[the study of doping limits (r2SCAN, against HSE06's band edges)] ZnAlSbTe (Pmn21): lower doping limit = 0.03 eV